Simulation summary

Formula, System, Theory, Remark, Result
"Si dangling bond (backed by one Ge, one O and one Si) with As in place of the Si near the interface of HfO2/SiO2 on Si0.75Ge0.25(001) strained to Si", "d = 0.6 Å into Si0.75Ge0.25, measured from interface 1 (SiO2 on the upper (001) face of Si0.75Ge0.25)", TASK, one site in one model; a metastable level in HSE06; the same calculation in HSE06 missed its lab check, transition level above valence band of Si0.75Ge0.25 (0/-1) 0.68 eV
Ge vacancy near the interface of SiO2 on relaxed Si0.75Ge0.25(001), "7.9 Å from interface 1 on the Si0.75Ge0.25 side, at a site with 1 Ge and 3 Si nearest neighbours", TASK, one site in one model; one charge is only metastable; the same calculation in HSE06 missed its lab check, transition level above valence band of Si0.75Ge0.25 (+2/+1) -0.58 eV; transition level above valence band of Si0.75Ge0.25 (+1/0) -0.09 eV
H_i near the interface of Si0.75Ge0.25 pseudomorphically grown on Si(001), "4.1 Å into the Si from interface 1, bonded to 2 Si at charge +1, bonded to 1 Si at charge -1", TASK, one site in one model; its depth differs with its charge; the same calculation in HSE06 missed its lab check, transition level above valence band of Si0.75Ge0.25 (+1/-1) 0.40 eV